Q: What does PBEsol on r2SCAN+rVV10 geometries give for a free-standing (100) film of 6 cation layers cut from β (C2/m) Ga2O3 (indexed on a 12.2 × 3.0 × 5.8 Å cell, 2×1 cell, bare, doped with 2 Mg for Ga and 1 O vacancy per 35 Å² cell, dopants in the second cation layer) (remark: the same calculation in r2SCAN+rVV10 missed its lab check)?
A: The segregation energy relative to the film midplane, with E_seg < 0 meaning segregation is favourable is -0.110 eV per Mg.

Task: estimate the one-shot HSE06 on r2SCAN+rVV10 orbitals and geometries result for a substrate-free Hf0.5Zr0.5O2 film 6 cation layers thick, cut parallel to the (-111) plane of the monoclinic P21/c crystal (Hf and Zr in alternate planes, bare, doped with 1 Mg for Hf and 1 O vacancy per 44 Å² cell, dopants in the second cation layer) (remark: the same calculation in r2SCAN+rVV10 missed its lab check; includes a move of the O vacancy to the surface).
Answer: segregation energy relative to the film midplane, with E_seg < 0 meaning segregation is favourable -0.641 eV per Mg

Q: What does LDA on r2SCAN+rVV10 geometries give for a substrate-free HfO2 film with a thickness of 6 cation layers, cut parallel to the (100) plane of the polar Pca21 crystal (polar axis c, 1×2 cell, bare, doped with 1 Mg for Hf and 1 O vacancy per 51 Å² cell, dopants in the second cation layer) (remark: the same calculation in r2SCAN+rVV10 missed its lab check; the doped film is only metastable with the dopants in the middle; includes a rearrangement of a face with the dopants in the middle)?
A: The segregation energy relative to the film midplane, with E_seg < 0 meaning segregation is favourable is -0.733 eV per Mg.